Computed values

DFT-PBEsol gives tetragonal Li-V-Co-Pd compound LiV2Co2Pd7 [P4/mmm] a formation energy of -0.2 eV/atom.